DFT results

r2SCAN+rVV10 predicts that SrRhGa [P4/nmm] has a net moment of 0.00 μB per atom. r2SCAN+rVV10 gives Zr11Te8 [P2/m] a net moment of 0.00 μB per atom.